Simulation summary

[r2SCAN+rVV10] hydrogen-terminated germanium (110) with one Ge-H bond per top-layer atom, etch step (*Ge)(*GeH)2GeBr + HF(g) → (*Ge)(*GeH)GeBrF + *GeH2 (HF breaking the Ge-Ge chain bond), 1.36 nm² surface cell (remark: not checked against measurements): adsorption energy before reaction (negative if bound) = -0.29 eV, reaction energy (from the separated reactants to the product) = 1.00 eV, reaction energy (from the separated reactants to the product, at the best site found) = 0.88 eV
[r2SCAN+rVV10] α-cristobalite SiO2(101) with 4.9 NH2 per nm², etch step (*O)SiF3 + H2O(g) → *OH + SiF3(OH)(g) (H2O breaking the last Si-O back bond; once the site has reacted with 2 HF), 1.63 nm² cell (remark: not checked against measurements; the surface is metastable, as it has a lower form): adsorption energy before reaction (negative if bound) = -0.63 eV, reaction energy (from the separated reactants to the separated products) = 0.50 eV, reaction energy (from the separated reactants to the separated products, at the best site found) = 0.29 eV, reaction energy (from the separated reactants to the adsorbed products, before desorption) = -0.34 eV
[rev-vdW-DF2//r2SCAN+rVV10] Cl/Si(100)-(2×1) with Cl-Si-Si-Cl dimers, etch step Cl2(g) → Cl (held as an anion, near the surface but with no covalent bond to it) + Cl (on the site's own Si and its neighbour Si), with the surface's Si-Si parted (the first reaction of Cl2 near the Si-Ge back bond of (*Ge)(*Si)(*SiCl)SiCl; Ge in place of one of the site's Si neighbours), 1.18 nm² surface cell (remark: not checked against measurements): adsorption energy before reaction (negative if bound) = -0.18 eV, reaction energy (from the separated reactants to the product) = -0.22 eV